DFT results

According to evGW@r²SCAN, In3Al2PSb4 (space group C2) has a calculated band gap of 1.3 eV.
At the HSE06 level, Mg2HgCdSe4 (space group P3) shows a calculated band gap of 1.7 eV.